First-principles data

Task: estimate the r2SCAN+rVV10 result for an O atom (bonded to C; one of 5 alike) of intact adsorbed W(CO)6 on fluorinated m-HfO2(-111) at a coverage of 18.3 F atoms nm⁻² (adsorbed at an areal density of 0.76/nm²) (remark: the surface is metastable, as it has a lower form; a bond of the surface opens).
Answer: internuclear distance of the oxygen-carbon bond 1.14 Å and height above the topmost non-hydrogen atom of the adsorbate-free surface 4.4 Å